Calculated properties

amorphous GaZnO_x (Ga/Zn = 2/1), O atom (bonded to 1 Ga and 2 Zn; to 1 Ga and 3 Zn without the defect; 3.00 Å from the defect) at an O vacancy with one H 2.5 Å away (charge -1; as H on metal; the missing O was bonded to 2 Ga and 2 Zn; the metals nearest to the vacant site are Zn at 1.6 Å, Ga at 2.1 Å, Ga at 2.2 Å, Zn at 2.4 Å and Ga at 3.6 Å); r²SCAN (remark: not checked against measurements; a learned potential made the glass; metals trap two of the electrons; without the cell's charged background, about 0.2 eV higher per unit of positive charge; with the core hole its sign may differ); ΔE$_B$(O 1s, initial state) with respect to the pristine-film O average -0.46 eV; initial-state O 1s core-level binding energy shift relative to the same atom in the defect-free structure -0.28 eV
amorphous indium gallium zinc oxide with an atomic ratio of In:Ga:Zn = 4:1:1, O atom (bonded to 2 In, 1 Ga and 1 Zn; 3.11 Å from the defect) at interstitial H (charge +1; as a hydroxyl; nearest metals Ga at 2.7 Å, Ga at 2.7 Å, In at 2.8 Å, In at 2.8 Å and In at 3.0 Å); r²SCAN (remark: not checked against measurements; a learned potential made the glass; without the cell's charged background, about 0.2 eV higher per unit of positive charge; with the core hole its sign may differ); ΔE$_B$(O 1s, initial state) with respect to the pristine-film O average 0.34 eV; initial-state O 1s core-level binding energy shift relative to the same atom in the defect-free structure 0.04 eV
amorphous indium gallium zinc oxide with an atomic ratio of In:Ga:Zn = 2:1:3, O atom (bonded to 2 In, 1 Ga and 1 Zn; to 1 In, 1 Ga and 1 Zn without the defect; 3.76 Å from the defect) at interstitial H (charge -1; as a hydroxyl; nearest metals Ga at 2.3 Å, Zn at 2.6 Å, Ga at 2.6 Å, In at 2.8 Å and In at 2.8 Å); r²SCAN (remark: not checked against measurements; a learned potential made the glass; metals trap two of the electrons, and in HSE06 such forms are almost never as stable as charge +1; includes a lasting rearrangement of the glass; without the cell's charged background, about 0.2 eV higher per unit of positive charge; with the core hole its sign may differ); ΔE$_B$(O 1s, initial state) with respect to the pristine-film O average 0.17 eV; initial-state O 1s core-level binding energy shift relative to the same atom in the defect-free structure 0.45 eV
amorphous In-Zn oxide (In:Zn = 2:1), O atom (of a hydroxyl; neighbours Zn at 1.98 Å (which has 4 O), Zn at 2.22 Å (5 O), In at 2.28 Å (6 O); H at 0.990 Å; 0.99 Å from the defect) at interstitial H (charge -1; as a hydroxyl; nearest metals Zn at 2.1 Å, Zn at 2.4 Å, In at 2.7 Å, In at 2.8 Å and In at 2.9 Å); r²SCAN (remark: not checked against measurements; a learned potential made the glass; it may ionize in a larger cell; metals trap two of the electrons, and in HSE06 such forms are almost never as stable as charge +1; without the cell's charged background, about 0.2 eV higher per unit of positive charge; with the core hole its sign may differ); ΔE$_B$(O 1s, initial state) with respect to the pristine-film O average 0.61 eV; initial-state O 1s core-level binding energy shift relative to the same atom in the defect-free structure 0.24 eV
amorphous indium gallium zinc oxide with an atomic ratio of In:Ga:Zn = 2:3:1, O atom (bonded to 2 In, 1 Ga and 1 Zn; 3.04 Å from the defect) at an O vacancy (charge 0; the missing O was bonded to 1 In and 2 Ga; nearest metals Ga at 1.7 Å, Ga at 1.8 Å, In at 2.6 Å, In at 3.2 Å and Zn at 3.5 Å); r²SCAN (remark: not checked against measurements; a learned potential made the glass; with the core hole its sign may differ); ΔE$_B$(O 1s, initial state) with respect to the pristine-film O average 0.21 eV; initial-state O 1s core-level binding energy shift relative to the same atom in the defect-free structure -0.02 eV
amorphous GaZnO_x (Ga/Zn = 1/5), O atom (bonded to 2 Ga and 1 Zn; 3.00 Å from the defect) at an O vacancy with one H 2.3 Å away (charge -1; as H on metal; the missing O was bonded to 2 Ga and 1 Zn; the metals nearest to the vacant site are Ga at 1.6 Å, Ga at 1.8 Å, Zn at 2.5 Å, Zn at 2.9 Å and Zn at 3.3 Å); r²SCAN (remark: not checked against measurements; a learned potential made the glass; metals trap two of the electrons, and in HSE06 such forms are almost never as stable as charge +1; without the cell's charged background, about 0.2 eV higher per unit of positive charge; with the core hole its sign may differ); ΔE$_B$(O 1s, initial state) with respect to the pristine-film O average 0.00 eV; initial-state O 1s core-level binding energy shift relative to the same atom in the defect-free structure -0.13 eV
amorphous InGaO_x (In/Ga = 1/5), O atom (bonded to 3 Ga; 2.99 Å from the defect) at interstitial H (charge +1; as a hydroxyl; nearest metals Ga at 2.3 Å, Ga at 2.5 Å, In at 2.5 Å, Ga at 2.6 Å and Ga at 3.0 Å); r²SCAN (remark: not checked against measurements; a learned potential made the glass; without the cell's charged background, about 0.2 eV higher per unit of positive charge; with the core hole its sign may differ); ΔE$_B$(O 1s, initial state) with respect to the pristine-film O average 0.06 eV; initial-state O 1s core-level binding energy shift relative to the same atom in the defect-free structure 0.06 eV
amorphous indium gallium zinc oxide with an atomic ratio of In:Ga:Zn = 5:1:6, O atom (bonded to 1 In and 3 Zn; 2.61 Å from the defect) at an O vacancy holding two H (charge +2; as one H on metal and a hydroxyl; the missing O was bonded to 2 In and 1 Ga; nearest metals Ga at 1.8 Å, In at 2.3 Å, In at 2.4 Å, Zn at 3.4 Å and Zn at 3.7 Å); r²SCAN (remark: not checked against measurements; a learned potential made the glass; without the cell's charged background, about 0.2 eV higher per unit of positive charge; with the core hole its sign may differ); ΔE$_B$(O 1s, initial state) with respect to the pristine-film O average -0.08 eV; initial-state O 1s core-level binding energy shift relative to the same atom in the defect-free structure 0.01 eV
a-InGaZnO$_4$ cooled at a rate of 270 × 10¹² K/s, O atom (bonded to 3 In and 1 Ga; 2.92 Å from the defect) at interstitial H (charge +1; as a hydroxyl; nearest metals Ga at 2.4 Å, Zn at 2.5 Å, Ga at 3.2 Å, Ga at 3.3 Å and In at 3.4 Å); r²SCAN (remark: not checked against measurements; a learned potential made the glass; without the cell's charged background, about 0.2 eV higher per unit of positive charge; with the core hole its sign may differ); ΔE$_B$(O 1s, initial state) with respect to the pristine-film O average 0.43 eV; initial-state O 1s core-level binding energy shift relative to the same atom in the defect-free structure 0.23 eV
amorphous InZnO_x (In/Zn = 1/2), O atom (bonded to 2 In and 2 Zn; 3.64 Å from the defect) at interstitial H (charge -1; as a hydroxyl; nearest metals Zn at 2.3 Å, Zn at 2.4 Å, In at 2.8 Å, Zn at 3.0 Å and In at 3.0 Å); r²SCAN (remark: not checked against measurements; a learned potential made the glass; it may ionize in a larger cell; metals trap two of the electrons, and in HSE06 such forms are almost never as stable as charge +1; without the cell's charged background, about 0.2 eV higher per unit of positive charge; with the core hole its sign may differ); ΔE$_B$(O 1s, initial state) with respect to the pristine-film O average 0.05 eV; initial-state O 1s core-level binding energy shift relative to the same atom in the defect-free structure -0.38 eV
amorphous In-Ga oxide (In:Ga = 1:1), O atom (bonded to 1 In and 2 Ga; 3.10 Å from the defect) at an O vacancy holding one H (charge +1; as H on metal; the missing O was bonded to 3 In and 1 Ga; nearest metals In at 2.5 Å, In at 2.5 Å, In at 2.7 Å, Ga at 2.7 Å and In at 3.0 Å); r²SCAN (remark: not checked against measurements; a learned potential made the glass; includes a lasting rearrangement of the glass; without the cell's charged background, about 0.2 eV higher per unit of positive charge; with the core hole its sign may differ); ΔE$_B$(O 1s, initial state) with respect to the pristine-film O average -0.25 eV; initial-state O 1s core-level binding energy shift relative to the same atom in the defect-free structure 0.23 eV
amorphous Ga2O3, O atom (bonded to 4 Ga; 3.93 Å from the defect) at an O vacancy (charge +2; the missing O was bonded to 3 Ga; nearest metals Ga at 2.1 Å, Ga at 2.1 Å, Ga at 2.2 Å, Ga at 3.1 Å and Ga at 3.1 Å); r²SCAN (remark: not checked against measurements; a learned potential made the glass; without the cell's charged background, about 0.2 eV higher per unit of positive charge; with the core hole its sign may differ); ΔE$_B$(O 1s, initial state) with respect to the pristine-film O average 0.64 eV; initial-state O 1s core-level binding energy shift relative to the same atom in the defect-free structure 0.43 eV
amorphous GaZnO_x (Ga/Zn = 1/2), O atom (bonded to 1 Ga and 2 Zn; 3.05 Å from the defect) at an O vacancy holding one H (charge +1; as H on metal; the missing O was bonded to 1 Ga and 2 Zn; nearest metals Ga at 1.8 Å, Zn at 1.9 Å, Zn at 2.6 Å, Zn at 3.4 Å and Ga at 3.4 Å); r²SCAN (remark: not checked against measurements; a learned potential made the glass; without the cell's charged background, about 0.2 eV higher per unit of positive charge; with the core hole its sign may differ); ΔE$_B$(O 1s, initial state) with respect to the pristine-film O average 0.10 eV; initial-state O 1s core-level binding energy shift relative to the same atom in the defect-free structure 0.13 eV
amorphous GaZnO_x (Ga/Zn = 5/1), O atom (bonded to 2 Ga and 1 Zn; to 3 Ga and 1 Zn without the defect; 3.62 Å from the defect) at an O vacancy (charge +2; the missing O was bonded to 3 Ga; nearest metals Ga at 2.2 Å, Ga at 2.5 Å, Ga at 2.6 Å, Ga at 3.1 Å and Zn at 3.1 Å); r²SCAN (remark: not checked against measurements; a learned potential made the glass; without the cell's charged background, about 0.2 eV higher per unit of positive charge; with the core hole its sign may differ); ΔE$_B$(O 1s, initial state) with respect to the pristine-film O average -0.22 eV; initial-state O 1s core-level binding energy shift relative to the same atom in the defect-free structure -0.28 eV
amorphous GaZnO_x (Ga/Zn = 1/1), O atom (neighbours Ga at 1.82 Å (which has 4 O), Ga at 1.86 Å (4 O), Zn at 1.93 Å (3 O); 2.8 Å from the defect) at an O vacancy holding one H (charge +1; as H on metal; the missing O was bonded to 2 Ga and 1 Zn; nearest metals Ga at 1.8 Å, Zn at 2.0 Å, Ga at 3.1 Å, Ga at 3.5 Å and Zn at 3.6 Å); r²SCAN (remark: not checked against measurements; a learned potential made the glass; without the cell's charged background, about 0.2 eV higher per unit of positive charge; with the core hole its sign may differ); ΔE$_B$(O 1s, initial state) with respect to the pristine-film O average 0.23 eV; initial-state O 1s core-level binding energy shift relative to the same atom in the defect-free structure 0.30 eV
amorphous indium gallium zinc oxide with an atomic ratio of In:Ga:Zn = 1:1:2, O atom (bonded to 1 In, 1 Ga and 1 Zn; 3.53 Å from the defect) at an O vacancy (charge +2; the missing O was bonded to 4 In; nearest metals In at 2.3 Å, In at 2.4 Å, In at 2.4 Å, Zn at 2.8 Å and In at 3.3 Å); r²SCAN (remark: not checked against measurements; a learned potential made the glass; includes a lasting rearrangement of the glass; without the cell's charged background, about 0.2 eV higher per unit of positive charge; with the core hole its sign may differ); ΔE$_B$(O 1s, initial state) with respect to the pristine-film O average -0.46 eV; initial-state O 1s core-level binding energy shift relative to the same atom in the defect-free structure -0.02 eV
amorphous InGaO_x (In/Ga = 2/1), O atom (bonded to 1 In and 2 Ga; 2.89 Å from the defect) at interstitial H (charge -1; as H on metal; nearest metals Ga at 1.6 Å, In at 2.5 Å, In at 2.8 Å, In at 3.0 Å and Ga at 3.2 Å); r²SCAN (remark: not checked against measurements; a learned potential made the glass; usually not the lowest form at this charge; without the cell's charged background, about 0.2 eV higher per unit of positive charge; with the core hole its sign may differ); ΔE$_B$(O 1s, initial state) with respect to the pristine-film O average -0.23 eV; initial-state O 1s core-level binding energy shift relative to the same atom in the defect-free structure -0.10 eV
amorphous In$_2$O$_3$, O atom (bonded to 4 In; 3.30 Å from the defect) at an O vacancy holding one H (charge +1; as H on metal; the missing O was bonded to 4 In; nearest metals In at 2.0 Å, In at 2.4 Å, In at 2.5 Å, In at 2.6 Å and In at 3.4 Å); r²SCAN (remark: not checked against measurements; a learned potential made the glass; without the cell's charged background, about 0.2 eV higher per unit of positive charge; with the core hole its sign may differ); ΔE$_B$(O 1s, initial state) with respect to the pristine-film O average 0.02 eV; initial-state O 1s core-level binding energy shift relative to the same atom in the defect-free structure -0.06 eV
amorphous indium gallium zinc oxide with an atomic ratio of In:Ga:Zn = 3:1:1, O atom (bonded to 3 In and 1 Ga; 3.95 Å from the defect) at an O vacancy with one H 2.9 Å away (charge -1; as H on metal; the missing O was bonded to 2 In, 1 Ga and 1 Zn; the metals nearest to the vacant site are Ga at 1.4 Å, In at 2.0 Å, In at 2.2 Å, Zn at 2.4 Å and Ga at 3.2 Å); r²SCAN (remark: not checked against measurements; a learned potential made the glass; the structure isn't a minimum in HSE06; it may ionize in a larger cell; metals trap two of the electrons, and in HSE06 such forms are almost never as stable as charge +1; without the cell's charged background, about 0.2 eV higher per unit of positive charge; with the core hole its sign may differ); ΔE$_B$(O 1s, initial state) with respect to the pristine-film O average -0.33 eV; initial-state O 1s core-level binding energy shift relative to the same atom in the defect-free structure -0.14 eV
amorphous In-Ga-Zn oxide (In:Ga:Zn = 1:1:4), O atom (of a hydroxyl; neighbours Zn at 1.99 Å (which has 4 O), In at 2.17 Å (6 O), Ga at 2.27 Å (5 O); H at 0.982 Å; 0.98 Å from the defect) at interstitial H (charge +1; as a hydroxyl; nearest metals Zn at 2.3 Å, Ga at 2.6 Å, Ga at 2.7 Å, In at 2.9 Å and Zn at 2.9 Å); r²SCAN (remark: not checked against measurements; a learned potential made the glass; without the cell's charged background, about 0.2 eV higher per unit of positive charge; with the core hole its sign may differ); ΔE$_B$(O 1s, initial state) with respect to the pristine-film O average 0.53 eV; initial-state O 1s core-level binding energy shift relative to the same atom in the defect-free structure 1.12 eV
amorphous InZnO_x (In/Zn = 1/3), O atom (bonded to 2 In and 2 Zn; 2.59 Å from the defect) at an O vacancy holding one H (charge +1; as H on metal; the missing O was bonded to 3 In and 1 Zn; nearest metals In at 2.0 Å, In at 2.3 Å, Zn at 2.6 Å, In at 2.7 Å and In at 3.6 Å); r²SCAN (remark: not checked against measurements; a learned potential made the glass; without the cell's charged background, about 0.2 eV higher per unit of positive charge; with the core hole its sign may differ); ΔE$_B$(O 1s, initial state) with respect to the pristine-film O average -0.12 eV; initial-state O 1s core-level binding energy shift relative to the same atom in the defect-free structure 0.16 eV
amorphous indium gallium zinc oxide with an atomic ratio of In:Ga:Zn = 3:1:2, O atom (bonded to 1 Ga and 2 Zn; 2.85 Å from the defect) at an O vacancy (charge +2; the missing O was bonded to 2 In, 1 Ga and 1 Zn; nearest metals In at 2.0 Å, Ga at 2.1 Å, In at 2.6 Å, Zn at 2.8 Å and Zn at 3.2 Å); r²SCAN (remark: not checked against measurements; a learned potential made the glass; includes a lasting rearrangement of the glass; without the cell's charged background, about 0.2 eV higher per unit of positive charge; with the core hole its sign may differ); ΔE$_B$(O 1s, initial state) with respect to the pristine-film O average 0.25 eV; initial-state O 1s core-level binding energy shift relative to the same atom in the defect-free structure 0.51 eV
amorphous InGaO_x (In/Ga = 1/2), O atom (bonded to 1 In and 2 Ga; 2.42 Å from the defect) at interstitial H (charge +1; as a hydroxyl; nearest metals Ga at 2.5 Å, In at 2.6 Å, Ga at 2.7 Å, Ga at 2.8 Å and In at 3.2 Å); r²SCAN (remark: not checked against measurements; a learned potential made the glass; without the cell's charged background, about 0.2 eV higher per unit of positive charge; with the core hole its sign may differ); ΔE$_B$(O 1s, initial state) with respect to the pristine-film O average 0.18 eV; initial-state O 1s core-level binding energy shift relative to the same atom in the defect-free structure 0.23 eV
amorphous InZnO_x (In/Zn = 1/5), O atom (bonded to 4 Zn; 3.02 Å from the defect) at an O vacancy holding one H (charge -1; as H on metal; the missing O was bonded to 4 Zn; nearest metals Zn at 1.9 Å, Zn at 1.9 Å, Zn at 2.0 Å, Zn at 2.5 Å and In at 3.0 Å); r²SCAN (remark: not checked against measurements; a learned potential made the glass; it may ionize in a larger cell; metals trap two of the electrons, and in HSE06 such forms are almost never as stable as charge +1; without the cell's charged background, about 0.2 eV higher per unit of positive charge; with the core hole its sign may differ); ΔE$_B$(O 1s, initial state) with respect to the pristine-film O average 0.51 eV; initial-state O 1s core-level binding energy shift relative to the same atom in the defect-free structure 0.19 eV